Simulation summary

Q: What does PET-OMAD-S (machine-learned potential) give for Sc2YInO6 (space group R3) ((0001) plane strained biaxially by +1.5%, remaining dimensions unchanged)?
A: The strain energy is 7.118 meV/atom and the mean in-plane normal stress in the tension-positive convention is 5.980 GPa.